Calculated properties

formula & symmetry & system & method & remark & result \\
\hline
Ta2Mn & P21/m & - & DFT-r2SCAN & - & lowest optical phonon frequency at Γ (imaginary shown as negative) 76.26 cm⁻¹ \\
Ta4MoW5 & P4/mmm & - & DFT-PBEsol & - & lowest optical phonon frequency at Γ (imaginary shown as negative) 48.49 cm⁻¹ \\
Cs2KRhCl6 & Fm-3m & - & PET-MAD-S 1.6 (machine-learned potential) & - & compression modulus 21 GPa \\
Mg3La3CuAu2Zn3 & Imm2 & - & AM05 & doubtful: it includes the strain energy of another functional's geometry & ΔH_f -0.34 eV per atom \\
Gd3CuAg2O6 & C2/m & - & DFT-HSE06 & - & compression modulus 112 GPa \\
Li2H6PtO6 & P-3 & - & GW (G₀W₀@HSE06) & - & calculated minimum vertical band gap 6.152 eV \\
HgZn4Te5 & Imm2 & - & DFT-PBEsol & - & cell volume per atom 29.1 Å3/atom \\
Ba2CoZnO2Se2 & P3m1 & - & HLE17 & not the ground state & calculated E_g 1.52 eV \\
In2Se & P-3m1 & under biaxial strain of -0.5% in the (11-20) plane & r²SCAN+rVV10 & - & DOS within ~0.2 eV of E_F 0.291 states/eV per atom; average band velocity magnitude at E_F 8.544 10⁵ m/s \\
Ca5AsP7 & Cm & - & PET-OMAD-S+D3(BJ) (machine-learned potential) & - & compression modulus 60 GPa \\
LuScAl2O6 & R3 & - & r²SCAN+D3(BJ)-ATM & - & average high-frequency dielectric constant 3.886; direction-averaged n(0) 1.971; optical anisotropy Δn (n_e − n_o) -0.055 \\
Si2CGe & P3m1 & under biaxial strain of +1.6% in the (0001) plane & GFN1-xTB (tight binding) & - & cell volume per atom 17.0 Å3/atom \\